First-principles data

bare β-Ga2O3(010), surface Ga atom (bonded to 3 O, and to Cl of the adsorbate; 0.2 Å below the adsorbate-free surface's top heavy atom; one of 2 alike) beside reacted BCl3 (split into BCl2 (on Ga and O) and Cl (on Ga)), coverage 0.73 per nm² by r2SCAN+rVV10 (remark: the surface is metastable, as it has a lower form; other products may be lower) → smallest bond length d(Ga–O) 1.75 Å, maximum Ga–O bond length 1.87 Å, Ga–Cl bond length to the adsorbate 2.35 Å